Simulation summary

| compound | symmetry | theory | result |
|---|---|---|---|
| tetragonal HoSiTi | P4/nmm | r2SCAN meta-GGA | field gradient Vzz (Ti) -0.92 ×10²¹ V/m²; field gradient's asymmetry (Ti) 0.00; quadrupole coupling size (Ti) 5.47 MHz; highest NQR line (Ti) 1.17 MHz; field gradient Vzz (Si) 0.38 ×10²¹ V/m²; field gradient's asymmetry (Si) 0.00 |
| orthorhombic Ge₂RhU | Immm | r2SCAN meta-GGA | field gradient Vzz (Rh) -5.12 ×10²¹ V/m²; field gradient's asymmetry (Rh) 0.87 |
| tetragonal InNiSc₂ | P4/mmm | r2SCAN meta-GGA | field gradient Vzz (Sc) 0.65 ×10²¹ V/m²; field gradient's asymmetry (Sc) 0.00; quadrupole coupling size (Sc) 3.44 MHz; highest NQR line (Sc) 0.738 MHz; field gradient Vzz (Ni) 0.47 ×10²¹ V/m²; field gradient's asymmetry (Ni) 0.00 |
| K2Ni2ZrS4 | P-1 | r2SCAN meta-GGA | field gradient Vzz (K) -1.88 ×10²¹ V/m²; field gradient's asymmetry (K) 0.16; quadrupole coupling size (K) 2.74 MHz; highest NQR line (K) 1.38 MHz; field gradient Vzz (Ni) 6.52 ×10²¹ V/m²; field gradient's asymmetry (Ni) 0.07 |
| trigonal Ba₃MnO₉Pu₂ | P321 | r²SCAN+U | field gradient Vzz (Mn) 0.20 ×10²¹ V/m²; field gradient's asymmetry (Mn) 0.00; quadrupole coupling size (Mn) 1.62 MHz; highest NQR line (Mn) 0.486 MHz |
| LiRhO2 | Fd-3m | r2SCAN meta-GGA | field gradient Vzz (Li) -0.046 ×10²¹ V/m²; field gradient's asymmetry (Li) 0.00; quadrupole coupling size (Li) 0.045 MHz; highest NQR line (Li) 0.022 MHz; field gradient Vzz (Rh) -2.71 ×10²¹ V/m²; field gradient's asymmetry (Rh) 0.00 |
| CaCoF5 | P21/c | r²SCAN+U | field gradient Vzz (Ca) -1.55 ×10²¹ V/m²; field gradient's asymmetry (Ca) 0.99; quadrupole coupling size (Ca) 1.53 MHz; highest NQR line (Ca) 0.293 MHz; field gradient Vzz (Co) 20.6 ×10²¹ V/m²; field gradient's asymmetry (Co) 0.48 |
| orthorhombic AgBaLaSe₃ | Pnma | r²SCAN+rVV10 | field gradient Vzz (La) 3.47 ×10²¹ V/m²; field gradient's asymmetry (La) 0.10; quadrupole coupling size (La) 17.3 MHz; highest NQR line (La) 3.70 MHz |
| Ca4RhPd2 | R-3m | r2SCAN meta-GGA | field gradient Vzz (Rh) 0.63 ×10²¹ V/m²; field gradient's asymmetry (Rh) 0.00; field gradient Vzz (Pd) 0.12 ×10²¹ V/m²; field gradient's asymmetry (Pd) 0.00; quadrupole coupling size (Pd) 1.88 MHz; highest NQR line (Pd) 0.563 MHz |
| hexagonal CoIn₃Si₂Y₃ | P6̄2m | r2SCAN meta-GGA | field gradient Vzz (In) -12.6 ×10²¹ V/m²; field gradient's asymmetry (In) 0.12; quadrupole coupling size (In) 235 MHz; highest NQR line (In) 39.2 MHz; field gradient Vzz (Si) -3.47 ×10²¹ V/m²; field gradient's asymmetry (Si) 0.00 |
| tetragonal Cr₂Ni₉Rh | P4/mmm | r2SCAN meta-GGA | field gradient Vzz (Cr) 0.09 ×10²¹ V/m²; field gradient's asymmetry (Cr) 0.00; quadrupole coupling size (Cr) 0.323 MHz; highest NQR line (Cr) 0.161 MHz; field gradient Vzz (Rh) -0.79 ×10²¹ V/m²; field gradient's asymmetry (Rh) 0.00 |
| rhombohedral Ag₂Se₂Sr | R3̄m | r2SCAN meta-GGA | field gradient Vzz (Ag) 7.43 ×10²¹ V/m²; field gradient's asymmetry (Ag) 0.00; field gradient Vzz (Sr) 0.75 ×10²¹ V/m²; field gradient's asymmetry (Sr) 0.00; quadrupole coupling size (Sr) 5.55 MHz; highest NQR line (Sr) 0.925 MHz |